SiF<sub>2</sub>/Mo(321); detailed balance with unit sticking on optB88-vdW//rev-vdW-DF2 (remark: the same calculation in rev-vdW-DF2 missed its lab check on binding energies); log10 of the rate constant for desorption in s⁻¹ at 200 °C -12.8; log10 of the rate constant for desorption in s⁻¹ at 300 °C -7.7; log10 of the rate constant for desorption in s⁻¹ at 400 °C -4.1
C6H6 adsorbed on Ru(0001); detailed balance with unit sticking on optB88-vdW//rev-vdW-DF2 (remark: the same calculation in rev-vdW-DF2 missed its lab check on binding energies); log10 of the rate constant for desorption in s⁻¹ at 200 °C -7.0; log10 of the rate constant for desorption in s⁻¹ at 300 °C -2.9; log10 of the rate constant for desorption in s⁻¹ at 400 °C -0.1
Al(CH<sub>2</sub>CHCH<sub>2</sub>)I<sub>2</sub>(ads) on RhAl(110) with Al/Rh termination; detailed balance with unit sticking on optB88-vdW//rev-vdW-DF2 (remark: the same calculation in rev-vdW-DF2 missed its lab check on binding energies; some starts fell apart, so it may be short-lived); log10 of the rate constant for desorption in s⁻¹ at 200 °C -16.7; log10 of the rate constant for desorption in s⁻¹ at 300 °C -10.5; log10 of the rate constant for desorption in s⁻¹ at 400 °C -6.2
surface-bound MoCl<sub>4</sub> on (10-11)-oriented hexagonal MoSi<sub>2</sub> with silicon termination; detailed balance with unit sticking on rev-vdW-DF2 (remark: this method missed its lab check on binding energies; the surface itself rearranges; some starts fell apart, so it may be short-lived); log10 of the rate constant for desorption in s⁻¹ at 200 °C -7.9; log10 of the rate constant for desorption in s⁻¹ at 300 °C -3.4; log10 of the rate constant for desorption in s⁻¹ at 400 °C -0.3
atomic Cl adsorbed on Si/Ti-terminated C54-TiSi2(131) (axes a < b < c); detailed balance with unit sticking on r2SCAN+rVV10//rev-vdW-DF2 (remark: the same calculation in rev-vdW-DF2 missed its lab check on binding energies); log10 of the rate constant for desorption in s⁻¹ at 200 °C -31.9; log10 of the rate constant for desorption in s⁻¹ at 300 °C -23.9; log10 of the rate constant for desorption in s⁻¹ at 400 °C -18.3
AlH<sub>2</sub>(CH<sub>3</sub>)(ads) on IrAl(110) with Al/Ir termination; detailed balance with unit sticking on r2SCAN+rVV10//rev-vdW-DF2 (remark: the same calculation in rev-vdW-DF2 missed its lab check on binding energies; a bond is so stretched that an adsorbate may be little more than its pieces); log10 of the rate constant for desorption in s⁻¹ at 200 °C -29.3; log10 of the rate constant for desorption in s⁻¹ at 300 °C -21.3; log10 of the rate constant for desorption in s⁻¹ at 400 °C -15.8
SiHF3 adsorbed on Ni-terminated δ-Ni2Si(100) (axes b < a < c); detailed balance with unit sticking on RPBE//rev-vdW-DF2 (remark: the same calculation in rev-vdW-DF2 missed its lab check on binding energies; some starts fell apart, so it may be short-lived); log10 of the rate constant for desorption in s⁻¹ at 200 °C 12.2; log10 of the rate constant for desorption in s⁻¹ at 300 °C 12.9; log10 of the rate constant for desorption in s⁻¹ at 400 °C 13.3
surface fragment Al(Me-amd)I2 on the Al/Co-terminated (110) face of CoAl, Me-amd: N,N'-dimethylacetamidinate; detailed balance with unit sticking on rev-vdW-DF2 (remark: this method missed its lab check on binding energies; an adsorbate has partly split); log10 of the rate constant for desorption in s⁻¹ at 200 °C -18.2; log10 of the rate constant for desorption in s⁻¹ at 300 °C -11.9; log10 of the rate constant for desorption in s⁻¹ at 400 °C -7.4
CH<sub>2</sub>CHCHO/Ni(111); detailed balance with unit sticking on optB88-vdW//rev-vdW-DF2 (remark: the same calculation in rev-vdW-DF2 missed its lab check on binding energies); log10 of the rate constant for desorption in s⁻¹ at 200 °C -0.1; log10 of the rate constant for desorption in s⁻¹ at 300 °C 3.0; log10 of the rate constant for desorption in s⁻¹ at 400 °C 5.3
NO adsorbed on the Al-terminated Al<sub>3</sub>Ta(110) surface; detailed balance with unit sticking on optB88-vdW//rev-vdW-DF2 (remark: the same calculation in rev-vdW-DF2 missed its lab check on binding energies); log10 of the rate constant for desorption in s⁻¹ at 200 °C -10.8; log10 of the rate constant for desorption in s⁻¹ at 300 °C -6.0; log10 of the rate constant for desorption in s⁻¹ at 400 °C -2.6
SiH<sub>3</sub>F/RuSi(110) (CsCl-type, Ru/Si-terminated); detailed balance with unit sticking on rev-vdW-DF2 (remark: this method missed its lab check on binding energies; some starts fell apart, so it may be short-lived); log10 of the rate constant for desorption in s⁻¹ at 200 °C -0.9; log10 of the rate constant for desorption in s⁻¹ at 300 °C 2.1; log10 of the rate constant for desorption in s⁻¹ at 400 °C 4.2
Al(CH<sub>3</sub>)F<sub>2</sub>/W(110); detailed balance with unit sticking on RPBE//rev-vdW-DF2 (remark: the same calculation in rev-vdW-DF2 missed its lab check on binding energies; some starts fell apart, so it may be short-lived); log10 of the rate constant for desorption in s⁻¹ at 200 °C 6.2; log10 of the rate constant for desorption in s⁻¹ at 300 °C 8.1; log10 of the rate constant for desorption in s⁻¹ at 400 °C 9.4
Al(Me-amd)(C2H5)2 adsorbed on Al/Sc-terminated Al3Sc(111), Me-amd: N,N'-dimethylacetamidinate; detailed balance with unit sticking on r2SCAN+rVV10//rev-vdW-DF2 (remark: the same calculation in rev-vdW-DF2 missed its lab check on binding energies); log10 of the rate constant for desorption in s⁻¹ at 200 °C 5.9; log10 of the rate constant for desorption in s⁻¹ at 300 °C 8.6; log10 of the rate constant for desorption in s⁻¹ at 400 °C 10.4
adsorbed cyclo-C(CH<sub>2</sub>)CHCHCHCH on the (111) surface of rhodium; detailed balance with unit sticking on r2SCAN+rVV10//rev-vdW-DF2 (remark: the same calculation in rev-vdW-DF2 missed its lab check on binding energies; the slab's lower magnetic state isn't used); log10 of the rate constant for desorption in s⁻¹ at 200 °C -25.7; log10 of the rate constant for desorption in s⁻¹ at 300 °C -18.0; log10 of the rate constant for desorption in s⁻¹ at 400 °C -12.6
adsorbed cyclo-CH(CH<sub>3</sub>)CH<sub>2</sub>CH<sub>2</sub>CH<sub>2</sub>CH<sub>2</sub> on the (111) surface of iridium; detailed balance with unit sticking on rev-vdW-DF2 (remark: this method missed its lab check on binding energies); log10 of the rate constant for desorption in s⁻¹ at 200 °C 8.3; log10 of the rate constant for desorption in s⁻¹ at 300 °C 9.8; log10 of the rate constant for desorption in s⁻¹ at 400 °C 10.8
O<sub>2</sub> adsorbed on the Si-terminated Mo<sub>5</sub>Si<sub>3</sub>(110) surface; detailed balance with unit sticking on rev-vdW-DF2 (remark: this method missed its lab check on binding energies; some starts fell apart, so it may be short-lived); log10 of the rate constant for desorption in s⁻¹ at 200 °C -12.6; log10 of the rate constant for desorption in s⁻¹ at 300 °C -7.6; log10 of the rate constant for desorption in s⁻¹ at 400 °C -4.1
Co(tmeda)Cl2 adsorbed on Co/Si-terminated CoSi(100), tmeda: tetramethylethylenediamine; detailed balance with unit sticking on rev-vdW-DF2 (remark: this method missed its lab check on binding energies); log10 of the rate constant for desorption in s⁻¹ at 200 °C -17.7; log10 of the rate constant for desorption in s⁻¹ at 300 °C -11.0; log10 of the rate constant for desorption in s⁻¹ at 400 °C -6.3
SiH<sub>3</sub>Cl adsorbed on the Si-terminated CoSi<sub>2</sub>(111) surface; detailed balance with unit sticking on optB88-vdW//rev-vdW-DF2 (remark: the same calculation in rev-vdW-DF2 missed its lab check on binding energies); log10 of the rate constant for desorption in s⁻¹ at 200 °C 11.7; log10 of the rate constant for desorption in s⁻¹ at 300 °C 12.1; log10 of the rate constant for desorption in s⁻¹ at 400 °C 12.4
iPr-dad adsorbed on Si-terminated NiSi2(111), iPr-dad: 1,4-diisopropyl-1,4-diazabutadiene; detailed balance with unit sticking on rev-vdW-DF2 (remark: this method missed its lab check on binding energies); log10 of the rate constant for desorption in s⁻¹ at 200 °C -8.4; log10 of the rate constant for desorption in s⁻¹ at 300 °C -3.6; log10 of the rate constant for desorption in s⁻¹ at 400 °C -0.2
CH<sub>3</sub>CN(ads) on NiSi(111) with Ni/Si termination; detailed balance with unit sticking on optB88-vdW//rev-vdW-DF2 (remark: the same calculation in rev-vdW-DF2 missed its lab check on binding energies); log10 of the rate constant for desorption in s⁻¹ at 200 °C -1.0; log10 of the rate constant for desorption in s⁻¹ at 300 °C 2.3; log10 of the rate constant for desorption in s⁻¹ at 400 °C 4.5